DFT results

compound; system; functional; remark; ¹⁷O NMR quadrupolar coupling parameter C_Q [MHz]; asymmetry parameter η of the electric field gradient tensor
amorphous InGaZnO4 generated with a cooling rate of 270 K/ps; "O atom (neighbours Zn at 1.87 Å (which has 4 O), Zn at 1.94 Å (5 O), Zn at 2.01 Å (5 O), Ga at 2.06 Å (4 O); 3.72 Å from the defect) at interstitial H (charge -1; as H on metal; nearest metals Ga at 1.7 Å, In at 2.3 Å, Ga at 2.5 Å, Ga at 2.6 Å and Zn at 3.1 Å)"; DFT-r2SCAN; "such values missed their lab check; a learned potential made the glass; usually not the lowest form at this charge"; -1.89; 0.32